* amorphous form of InGaZnO4, In atom (bonded to 5 O and 1 H; to 5 O without the defect; 1.97 Å from the defect) at interstitial H (charge -1; as H on metal; nearest metals In at 1.9 Å, In at 2.0 Å, Zn at 3.3 Å, Zn at 3.3 Å and Ga at 3.3 Å): HSE06 on r2SCAN geometries (remark: such values missed their lab check, which had only other elements; a learned potential made the glass; usually not the lowest form at this charge) C_Q (e²qQ/h) of ¹¹⁵In 202 MHz
* In-Ga-Zn oxide (amorphous, 2:1:1 metal atomic ratio), In atom (bonded to 5 O; 3.38 Å from the defect) at interstitial H (charge -1; as a hydroxyl; nearest metals In at 2.4 Å, In at 2.6 Å, Zn at 2.6 Å, In at 2.6 Å and In at 3.3 Å): LAK on r2SCAN geometries (remark: such values missed their lab check, which had only other elements; a learned potential made the glass; it may ionize in a larger cell; metals trap two of the electrons, and in HSE06 such forms are almost never as stable as charge +1) C_Q (e²qQ/h) of ¹¹⁵In 195 MHz